Simulation summary

r2SCAN run on Rb2TeCl2Br4 [I4/m], (101) surface, 12.2 Å film finished: calculated smallest direct gap = 2.574 eV
HSE06+D3 run on NbSe2I2 [C2/m, #12] finished: calculated smallest direct gap = 1.921 eV
PBEsol run on KRbSe5 [Cm, #8] finished: calculated smallest direct gap = 0.848 eV
HSE06 run on AgLa3O6 [P2/m, #10], (110) facet, 6.4 Å thin film finished: calculated smallest direct gap = 2.783 eV
LDA run on Pb3Se2Te [P2/m, #10] finished: calculated smallest direct gap = 0.203 eV
HSEsol run on ThLa2CaN4 [I4/mmm, #139] finished: calculated smallest direct gap = 1.057 eV
HISS run on Ba2HgSbBi [Cmc21, #36], (100) facet, 7.4 Å thin film finished: calculated smallest direct gap = 1.303 eV
evGW0@PBEsol run on ZnCdS2 [Pmc21, #26] finished: calculated smallest direct gap = 2.661 eV
r²SCAN+D3(BJ) run on Y2Cs2S3Te [P3m1, #156], (11-20) facet, 10.3 Å thin film finished: calculated smallest direct gap = 1.929 eV
LAK run on Ge2Si5 [C2/m, #12], (001) facet, H-terminated 17.6 Å slab finished: calculated smallest direct gap = 1.399 eV
HISS+SOC run on ZrHfS4 [C2/c, #15], 2D sheet, 1L finished: calculated smallest direct gap = 2.407 eV
HISS run on BiScO3 [P21/c, #14], (001) facet, 3.8 Å thin film finished: calculated smallest direct gap = 5.837 eV